Computed values

## wurtzite BeSe (P6₃mc)
PBEsol results
κ_l,avg (300 K): 88.35 W/m·K
κ_ph(300 K) perpendicular to the c axis: 89.55 W/m·K
c-axis component of the lattice thermal conductivity tensor at 300 K: 85.94 W/m·K
directionally averaged lattice thermal conductivity at 300 K without isotope scattering: 205.9 W/m·K

## ordered Ti₂BiSb₂.₅As₀.₅ (Amm2), biaxial ε_∥ = +1.2%, (010) plane
r2SCAN results
DOS within ~0.4 eV of E_F: 0.402 states/eV per atom
energy relative to the unstrained structure: 3.529 meV atom⁻¹
mean in-plane normal stress in the tension-positive convention: 2.100 GPa